Simulation summary

* amorphous InGaZnO4, O atom (bonded to 1 In, 2 Ga and 1 Zn; 3.20 Å from the defect) at an O vacancy holding one H (charge -1; as H on metal; the missing O was bonded to 1 In, 1 Ga and 1 Zn; nearest metals Ga at 1.7 Å, Zn at 1.7 Å, In at 2.4 Å, Ga at 2.6 Å and In at 2.9 Å): HSE06 on r2SCAN geometries (remark: such values missed their lab check; a learned potential made the glass; it may ionize in a larger cell; metals trap two of the electrons, and in HSE06 such forms are almost never as stable as charge +1) nuclear quadrupole coupling constant C_Q of ¹⁷O 3.50 MHz
* amorphous In-Ga-Zn oxide (In:Ga:Zn = 4:1:1), O atom (bonded to 2 In and 1 Ga; to 1 In and 2 Ga without the defect; 3.10 Å from the defect) at interstitial H (charge -1; as H on metal; nearest metals In at 1.8 Å, In at 2.1 Å, Zn at 3.0 Å, In at 3.1 Å and In at 3.4 Å): LAK on r2SCAN geometries (remark: such values missed their lab check; a learned potential made the glass; usually not the lowest form at this charge) nuclear quadrupole coupling constant C_Q of ¹⁷O 3.51 MHz
* amorphous In-Ga-Zn oxide (In:Ga:Zn = 3:1:1), O atom (bonded to 2 In and 2 Ga at 1.99 to 2.32 Å), defect-free, quenched sample 8: LAK on r2SCAN geometries (remark: such values missed their lab check; a learned potential made the glass) nuclear quadrupole coupling constant C_Q of ¹⁷O -2.36 MHz
* amorphous ternary oxide containing gallium and zinc in a mole ratio of 1 to 1, O atom (bonded to 1 Ga and 3 Zn; 3.96 Å from the defect) at an O vacancy holding one H (charge -1; as H on metal; the missing O was bonded to 2 Ga and 1 Zn; nearest metals Ga at 1.8 Å, Ga at 1.8 Å, Zn at 2.4 Å, Zn at 3.0 Å and Zn at 3.3 Å): HSE06 on r2SCAN geometries (remark: such values missed their lab check; a learned potential made the glass; metals trap two of the electrons) nuclear quadrupole coupling constant C_Q of ¹⁷O 2.65 MHz